Computed values

Formula	Symmetry	System	Method	Remark	Common logarithm of the permeability coefficient in atoms per metre per second at 100 °C	Common logarithm of the permeability coefficient in atoms per metre per second at 400 °C	Common logarithm of the permeability coefficient in atoms per metre per second at 800 °C
Mo	Im-3m	migration of the hydrogen interstitial, 1 × 10⁵ Pa H<sub>2</sub>, excl. tunneling, ideal dilute solution assumed with no compound forming	PBEsol + harmonic transition-state theory on rescaled r2SCAN geometries and vibrations	the same calculation in r2SCAN missed its lab check on activation energies	10.1	14.1	16.0